Q: What does ωB97M-V//ωB97X-D3(BJ) give for the gas-phase dissociative ionization e⁻ + As(iPr)Cl2 → AsCl2⁺ + iPr + 2 e⁻ (remark: not checked against measurements)?
A: The thermochemical threshold at 0 K is 11.11 eV.

Q: What does RPBE//rev-vdW-DF2 give for the reaction Rh(Me-amd)* + O* → Rh(CH3NC(CH3)NCH2)* + OH* on Rh(111) (Me-amd: N,N'-dimethylacetamidinate)?
A: The E_act vs. separately adsorbed reactants is 1.45 eV.

Q: What does r2SCAN+rVV10 give for the 180° domain wall on the (100) plane in tetragonal BaTiO3 (at -1.5% biaxial strain across the polar axis) (remark: this method missed its lab check)?
A: The wall thickness 2ξ for a tanh profile is 2.2 Å.

Q: What does DFT-PBEsol give for a layer of oxygen (7.1 atoms/nm²) sandwiched between two (110) surfaces of C11b-type MoSi2 (listed from the bottom up, close-packed rows parallel) (remark: the same calculation in r2SCAN missed its lab check; an idealized interface; a lower structure may exist)?
A: The work of separation W_sep at the weakest plane is 2.54 J m-2.